Relaxed structures from a DFT study of N on O's site near the interface of amorphous HfO2 on amorphous InGa3Zn2O8

They can include metastable forms and reference structures, such as a clean host or a free molecule. Learned potentials proposed many of the starting structures, and made any amorphous part.

A periodic cell (Ga60Hf80In20NO319Zn40, charge +5), relaxed in HSE06:
520
Lattice="11 11 0 -11 11 0 0 0 25.96" pbc="T T T"
O 6.33 8.353 0.017
Ga 0.876 4.826 0.163
Ga 0.858 15.922 0.168
O 0.663 1.345 0.369
Ga -9.185 9.383 0.528
O 0.59 12.406 0.472
Ga 1.824 9.348 0.562
O 4.37 10.919 0.641
O -6.654 11.013 0.639
O 4.551 5.74 0.723
O 4.512 16.758 0.705
O 0.56 8.038 0.814
O 0.574 19.052 0.815
O -0.699 5.821 0.903
O 3.462 8.443 0.899
O -7.552 8.473 0.879
Zn 4.819 12.828 0.917
Zn -6.221 12.92 0.994
O -0.73 16.88 0.964
In -1.219 2.398 1.051
In -1.286 13.432 1.099
O -3.275 9.955 1.294
O 7.707 9.951 1.322
O 1.864 5.501 1.631
O 1.833 16.588 1.641
O -3.8 5.838 1.663
Zn -3.881 7.965 1.725
Zn -3.705 11.841 1.73
Zn 7.301 11.826 1.735
O -3.769 16.869 1.726
Zn 7.1 7.949 1.815
In -1.212 9.812 1.84
In 9.763 9.831 1.878
O -10.009 10.38 1.904
O 1.02 10.351 1.935
Ga -6.454 9.79 2.045
Zn 5.732 15.544 1.957
Ga 4.519 9.746 2.109
Ga -9.584 12.323 2.125
O 3.178 12.939 2.056
O 6.246 13.584 2.073
Zn -5.293 15.62 2.07
Ga 0.557 6.76 2.238
Ga 1.408 12.271 2.183
O -7.827 13.041 2.184
O -4.79 13.663 2.163
Zn 2.668 14.821 2.24
O -1.944 7.76 2.294
Ga 0.501 17.814 2.3
O 0.616 3.049 2.364
O -2.026 3.743 2.432
In 3.484 6.765 2.426
In 3.481 17.793 2.391
O -1.926 18.806 2.381
Ga -2.059 5.62 2.462
O -1.671 11.861 2.523
O 9.313 11.886 2.5
O -2.075 14.706 2.549
O 0.807 14.101 2.563
Ga -2.052 16.585 2.554
Zn 2.641 3.861 2.698
O -5.706 8.11 2.745
O 5.217 8.057 2.89
O 5.786 11.026 3.024
O -5.19 11.073 2.999
O 1.751 7.829 3.157
O 4.161 15.711 3.193
O 1.711 18.872 3.221
O 4.241 4.952 3.395
O -7.652 10.179 3.384
O 3.319 10.175 3.438
O -0.364 5.8 3.517
Zn 7.624 13.942 3.46
Zn 4.067 12.013 3.613
Zn -3.491 13.987 3.615
O -0.356 16.759 3.572
Ga 1.499 9.63 3.714
Ga -9.507 9.732 3.653
Zn -6.938 12.009 3.687
Ga 0.173 4.065 3.871
O -0.675 9.597 3.983
O -9.837 11.775 4.037
Ga 0.332 15.11 4.036
O -0.713 20.649 4.024
O 1.14 11.723 4.08
O -2.744 5.974 4.246
O -2.791 17.048 4.3
In -1.889 7.875 4.455
Ga -4.227 10.615 4.465
Ga 6.708 10.608 4.537
In -0.941 11.772 4.537
In 10.076 11.803 4.533
In -1.989 18.973 4.529
O 1.907 4.275 4.554
Ga -5.431 7.834 4.572
O -3.819 8.862 4.611
O 3.706 17.835 4.607
O 7.047 8.84 4.737
Ga 5.4 7.831 4.755
O -0.758 2.967 5.02
O 3.479 6.929 4.964
O 6.773 14.462 5.01
Ga 3.722 15.928 4.988
O 8.06 11.77 5.081
O -2.973 11.875 5.102
O -0.696 13.946 5.079
O 1.871 15.627 5.062
Ga 3.439 5.079 5.176
O 3.676 12.996 5.157
O -4.325 14.584 5.196
O -7.26 12.852 5.328
Ga -3.696 5.103 5.524
O -9.285 9.446 5.494
O -4.944 6.433 5.599
O 1.632 9.381 5.599
Ga -3.727 16.244 5.61
Ga 2.846 19.055 5.688
O 5.907 6.426 5.798
O -5.161 11.077 6.012
O 5.805 11.232 6.038
In -9.07 12.134 6.01
In 1.977 12.146 5.963
Zn 5.281 13.617 5.987
Ga 2.743 8.077 6.177
O -6.386 8.637 6.177
Zn -5.928 13.915 6.16
O -1.262 7.86 6.444
O 4.54 8.721 6.402
O 4.569 15.386 6.532
O -1.198 18.809 6.45
Zn 0.08 20.263 6.547
O -0.174 0.287 6.556
Zn -0.013 9.304 6.625
O -0.326 11.284 6.592
Ga -0.48 3.342 6.796
O 4.04 4.502 6.848
Ga -3.702 11.874 6.842
Zn 1.569 16.416 6.819
Ga 7.462 11.957 6.857
Ga -0.453 14.268 6.852
Ga -6.337 10.24 7.106
O 1.153 2.622 7.25
Ga 4.707 10.373 7.223
O 2.083 18.324 7.182
O -0.465 5.097 7.302
O -3.051 5.163 7.275
Zn -5.133 7.272 7.259
O 1.175 13.521 7.268
O -0.241 16.036 7.265
O -2.893 16.217 7.295
Zn 5.588 7.276 7.464
O -7.996 10.914 7.455
O 3.005 11.057 7.454
O -1.794 2.261 7.625
Ga -1.853 6.571 7.62
O -4.671 13.235 7.609
O 6.409 13.268 7.594
Ga -1.456 17.402 7.588
O 1.934 7.539 7.742
O 8.276 10.66 7.924
O -2.773 10.753 7.994
O -1.581 13.459 8.103
Zn 0.907 5.929 8.216
Ga 9.919 11.532 8.21
O -3.538 7.621 8.309
Ga -1.057 11.424 8.326
Ga 4.558 15.503 8.414
O 2.74 16.043 8.386
O 7.149 7.698 8.477
O 0.33 20.668 8.532
In -3.475 14.688 8.617
In -3.185 3.513 8.666
O -6.237 6.625 8.675
O -5.345 10.147 8.657
O 5.706 10.47 8.744
Ga 4.096 4.73 8.762
O 0.281 9.934 8.766
Zn 2.112 14.18 8.756
Ga 2.953 17.933 8.758
O 4.391 6.723 8.911
Ga -8.918 10.222 8.903
Zn 1.717 2.524 9.014
Ga -3.589 9.334 9.002
Ga 2.097 10.575 8.985
Ga 7.322 9.42 9.108
O -0.83 6.909 9.239
O 3.995 13.821 9.227
Zn 5.535 12.458 9.298
Zn -5.61 12.687 9.312
O -7.27 13.901 9.273
O -0.917 17.918 9.341
Ga 2.765 7.515 9.469
O 6.13 15.563 9.519
O -5.086 15.709 9.473
O 2.286 5.463 9.552
O -7.759 8.948 9.607
O 3.319 9.345 9.633
Ga -0.471 19.676 9.898
O -9.066 11.709 9.955
O 1.738 12.049 10.005
Ga -0.317 8.713 10.113
O 9.932 11.802 10.055
O 7.26 12.943 10.105
O -3.814 13.083 10.14
In -0.789 13.893 10.129
In -4.709 6.565 10.17
In 6.233 6.733 10.208
O -1.212 11.868 10.218
O 0.915 14.885 10.164
O -2.116 9.256 10.292
O 8.845 9.284 10.335
O 2.013 17.784 10.301
O -2.268 15.311 10.419
O -2.153 4.138 10.501
Ga -6.257 9.815 10.477
O 0.841 3.1 10.645
O -4.694 8.769 10.644
Ga -1.494 5.86 10.68
O 1.307 7.915 10.678
O 6.283 8.912 10.756
Ga 4.707 9.946 10.832
O -6.233 11.616 10.807
Ga -1.564 16.991 10.844
O 4.777 11.769 11.016
Ga 8.372 11.838 11.086
Ga 1.617 4.699 11.174
O -2.933 6.797 11.239
Zn -10.493 11.245 11.171
Ga -2.862 11.846 11.183
In 3.261 13.126 11.177
Ga 1.536 16.269 11.24
O 0.813 20.196 11.164
In -7.779 12.926 11.269
O -3.031 17.819 11.446
Zn 7.088 14.419 11.495
Ga 2.39 19.196 11.462
Zn 0.768 11.363 11.552
Zn -3.783 14.458 11.649
O -0.005 5.504 11.678
O 3.187 3.952 11.823
O 4.855 6.556 11.769
O -6.088 6.658 11.76
Ga -3.146 8.673 11.821
O 2.959 15.164 11.814
O 0.075 9.676 12.042
O -0.113 16.876 11.989
In -0.879 3.105 12.092
Ga 8.052 8.713 12.057
O -7.169 9.195 12.192
O -0.238 13.142 12.206
O -3.416 10.534 12.343
O 4.052 9.311 12.43
O 7.78 10.635 12.356
Ga 4.462 4.995 12.53
O 8.219 13.108 12.545
Ga 4.361 16.108 12.483
Ga 1.224 8.146 12.599
O -0.263 0.998 12.739
O 2.225 12.149 12.699
O -2.959 12.989 12.659
O 5.863 15.088 12.755
O 2.16 17.816 12.824
O -8.47 11.968 12.947
O -5.099 14.924 12.872
O 2.061 6.46 13.001
Zn 5.36 7.957 12.99
Zn -5.526 7.951 13.116
O -1.153 19.476 13.088
O 0.851 3.631 13.317
N -0.047 13.539 13.371
O -0.467 7.594 13.492
O -3.603 8.041 13.503
O 7.118 8.212 13.59
Zn 10.091 10.311 13.59
O -1.627 4.498 13.671
Zn -7.875 10.251 13.655
O -0.642 14.543 13.695
Hf 0.126 18.029 13.726
Hf 0.14 5.609 13.827
Zn -0.926 9.49 13.842
Hf 7.217 11.821 14.06
Hf 1.188 1.862 14.198
Zn 3.998 9.881 14.2
Hf -3.667 11.794 14.157
O 1.994 8.647 14.349
O 4.264 5.26 14.42
O 5.507 13.022 14.43
O 4.159 16.329 14.372
O 1.529 19.568 14.445
Zn -3.033 17.846 14.547
Hf 1.745 12.216 14.582
Zn -2.68 6.752 14.652
O -1.297 16.947 14.687
Hf 3.038 6.864 14.823
O -2.186 10.626 14.836
Hf 3.017 18.04 14.768
O -6.24 8.063 14.9
O 8.598 10.642 14.912
O -5.412 12.916 14.875
Hf 5.642 15.022 14.862
O 4.692 8.11 14.993
O 0.355 10.676 15.037
Hf -5.327 14.927 14.994
O -3.647 15.94 15.1
O -4.974 10.505 15.233
O -10.648 11.037 15.178
O 1.309 16.955 15.174
O -0.493 2.395 15.294
O 5.783 10.649 15.252
O -2.502 13.198 15.312
O 1.53 5.604 15.367
O 8.013 13.141 15.406
O -3.809 5.116 15.49
O -7.967 10.596 15.526
O 3.063 10.979 15.473
O 2.888 13.582 15.48
O 2.457 2.515 15.579
O -0.989 5.85 15.632
Hf -1.803 15.172 15.633
Hf -1.843 3.917 15.695
O 0.431 13.016 15.935
Hf 9.61 11.833 16.146
Hf 4.631 12.296 16.145
Hf -1.168 11.847 16.163
Hf 1.344 9.326 16.292
Hf -6.361 11.642 16.286
Hf 1.246 20.578 16.295
O -3.164 7.637 16.374
Hf -4.869 8.798 16.406
O -3.32 18.545 16.392
Hf 6.075 8.863 16.484
O -0.22 18.935 16.608
O 2.51 7.612 16.712
O 5.18 14.417 16.701
O 2.561 18.618 16.7
O -0.16 8.048 16.788
O -0.036 15.276 16.867
O -5.441 15.058 17.002
O 0.028 3.974 17.1
Hf 0.598 6.118 17.101
Hf 0.861 17.267 17.137
Hf 1.787 14.019 17.2
Hf 1.907 3.064 17.372
O 10.29 10.304 17.448
O -2.515 15.509 17.442
O 5.307 7.181 17.506
O -2.527 4.327 17.578
O -5.617 7.26 17.552
O -6.193 9.867 17.608
O -0.876 10.401 17.566
O 5.925 12.14 17.642
O -4.942 12.231 17.636
Hf -4.009 5.782 17.695
O 7.539 9.777 17.741
Hf -1.929 19.431 17.748
Hf -4.208 16.769 17.81
O -1.594 1.752 17.942
Hf -1.924 8.511 17.875
O -3.584 9.698 17.898
O 2.194 10.087 17.87
O -7.41 12.885 17.886
O -1.551 12.912 17.891
O 3.41 12.881 17.919
O 2.209 4.962 18.036
O 4.985 9.633 18.047
O -8.82 9.97 17.989
O 2.183 15.858 18.021
Hf -7.385 8.161 18.434
O 1.068 1.619 18.471
Hf 3.586 8.093 18.5
O 0.946 12.855 18.63
O -2.796 6.86 18.811
Hf 5.284 13.838 18.771
Hf -5.634 13.896 18.773
Hf -0.966 14.745 18.821
O -2.84 17.922 18.821
Hf -1 3.59 18.891
O -0.296 5.724 18.921
O -0.273 16.813 18.857
O 1.613 18.536 19.015
O 1.589 7.559 19.094
O 5.996 15.765 19.059
Hf 6.396 10.916 19.239
Hf -4.473 11.059 19.29
Hf 10.106 11.328 19.253
Hf -8.257 11.462 19.335
Hf -0.865 11.555 19.277
Hf 2.667 11.49 19.361
O -4.974 15.885 19.388
O -0.888 19.498 19.514
O -0.913 8.403 19.618
O 3.785 6.511 19.739
O 3.777 17.49 19.684
O 6.904 13.102 19.8
O -4.018 13.171 19.814
Hf 1.744 5.656 19.972
O -6.279 11.943 19.972
O 4.618 11.939 19.992
Hf 1.749 16.672 19.974
O -7.589 9.462 20.08
O 3.233 9.474 20.128
O -2.557 10.849 20.131
O 8.356 10.754 20.088
O -2.236 15.556 20.082
O 0.772 3.821 20.184
O -2.183 4.469 20.231
O -10.175 10.799 20.232
O 0.783 10.791 20.169
O 0.657 14.976 20.303
O -1.069 2.008 20.425
O -6.75 14.442 20.398
O 4.259 14.462 20.426
Hf -1.561 17.485 20.45
Hf -1.546 6.442 20.504
O -1.167 13.186 20.505
Hf 0.912 8.788 20.61
Hf 0.904 19.791 20.563
O -4.78 9.77 20.911
O 6.143 9.754 20.97
O -8.554 12.6 21.081
O 2.339 12.684 21.127
Hf 4.745 5.326 21.174
Hf 4.685 16.359 21.162
O 0.382 6.743 21.325
Hf 7.57 14.242 21.311
Hf -3.282 14.278 21.346
O 0.387 17.811 21.284
O -2.892 7.684 21.37
O -2.884 18.693 21.383
Hf 0.621 2.237 21.479
Hf 0.548 13.39 21.583
O -4.398 4.938 21.838
O 2.642 5.544 21.766
Hf -2.843 9.629 21.825
Hf 8.091 9.634 21.835
O 2.631 16.592 21.767
Hf 4.358 9.048 21.889
Hf -6.554 9.075 21.863
O -4.351 15.903 21.947
O -0.719 20.487 21.926
O -5.705 7.191 22.005
O 5.309 7.182 22.026
O -0.671 9.479 21.974
Hf -6.714 13.024 21.983
Hf 4.198 13.029 22.005
O 2.303 19.45 22.097
O 2.295 8.404 22.154
O -1.887 16.574 22.37
O -1.924 5.64 22.474
O -6.69 10.986 22.514
O 4.191 10.979 22.524
O -4.701 13.162 22.494
O 6.204 13.166 22.523
O -2.305 2.755 22.912
Hf -3.784 6.688 22.941
O -6.713 14.972 22.879
O 4.218 14.991 22.882
Hf -3.769 17.656 22.935
O -2.25 13.815 23.017
O 0.5 3.435 23.059
Hf 1.65 6.737 23.109
Hf 1.65 17.811 23.095
O 0.463 0.918 23.198
O 0.517 14.527 23.19
O 0.432 11.982 23.267
O -3.846 8.744 23.439
O 7.214 8.692 23.515
O -2.282 10.736 23.506
O 8.678 10.752 23.496
Hf -0.337 21.172 23.744
Hf -1.297 4.304 23.818
Hf -0.282 10.165 23.793
Hf -1.362 15.436 23.941
O 0.382 8.209 23.994
O -6.739 8.937 23.999
O 4.276 8.938 24.023
O -7.795 12.721 23.979
O 0.347 19.241 23.977
O 3.169 12.747 24.058
O -5.209 5.953 24.442
O 3.139 6.352 24.411
Hf -3.875 13.205 24.431
Hf 7.121 13.2 24.41
O 3.109 17.362 24.396
O 0.299 5.768 24.474
O 5.825 5.962 24.463
Hf -7.032 10.882 24.545
O 0.32 16.835 24.514
Hf 1.31 2.161 24.638
Hf 3.929 10.877 24.561
O -2.549 6.714 24.712
O -4.879 11.315 24.678
O 6.084 11.32 24.668
Hf 1.268 13.203 24.72
O -2.434 17.483 24.652
Hf 4.165 4.479 24.766
Hf 4.147 15.488 24.768
O -2.944 3.953 24.989
O -9.045 10.346 24.954
O 1.911 10.349 24.993
Hf -3.474 9.942 25.13
O -2.972 14.931 25.107
Hf 7.496 9.954 25.16
Hf -6.357 7.473 25.334
O 2.343 3.82 25.426
Hf -0.79 7.353 25.389
Hf 4.661 7.461 25.356
O -5.572 14 25.396
O 5.441 14.029 25.387
Hf -0.799 18.398 25.414
O -0.298 3.465 25.48
O -1.352 9.426 25.52
O -1.398 20.414 25.514
O -0.315 14.538 25.575
O 2.35 14.84 25.57
Zn -3.733 5.517 25.754
Zn -3.77 16.517 25.821
O -4.708 8.399 25.923
O -2.779 12.305 25.924
O 8.228 12.282 25.879
